Formula; Space group; Case; Method; Result
Sc2InAlGaN5; Cm, no. 8; -; HSE06; computed bandgap 2.98 eV
GeSc2Te4; -; sheet, +2.4% uniaxial strain along a shortest lattice vector; PET-OMat-S (machine-learned potential); "elastic strain energy 2.917 meV per atom; 2D uniaxial stress σ (positive in tension) 1.776 N/m"